Computed values

compound, space group, case, theory, remark, result
OSr2Te, "P4/nmm, #129", at p = 4 GPa, DFT-HSE06, -, calculated smallest direct gap 2.660 eV; median of the energy distribution of optical transitions 6.744 eV
PbS2Se2Zn3, "Cmm2, #35", -, PBEsol+D3(BJ), doubtful: it relaxed to a cell whose proportions differ from the given one's by over 8%, transverse elastic wave velocity in the polycrystal 1.703 km/s; Debye temperature ΘD from the average sound velocity 203.5 K
Mg3Cd2HgTe6, Cm, -, PET-MAD-S 1.6 (machine-learned potential), without LO-TO splitting, ω_max(Γ) 272 cm^-1
LuNiPb, "P6_3mc, #186", at p = 2 GPa, DFT-PBEsol, -, DOS near EF (about ±0.2 eV) 0.675 states/eV per atom
Yb2FeH6, Fm-3m, -, DFT-PBEsol, -, formation enthalpy -0.7 eV atom⁻¹
Au2PdY4Zn, "R-3m, #166", -2% strain applied along the [11-20] axis, DFT-r2SCAN, -, DOS near EF (about ±0.2 eV) 0.531 states/eV per atom; energy relative to the unstrained structure 2.447 meV per atom; longitudinal stress in uniaxial tension (+) or compression (−) -1.696 GPa
CuF6Sr2, "Cmce, #64", -, DFT-r2SCAN, -, calculated energy gap 2.3 eV
Ag2Al2STe3, Pc, P1 order with 42% unlike pairs, DFT (LDA), -, effective mass of electrons 0.14 m_e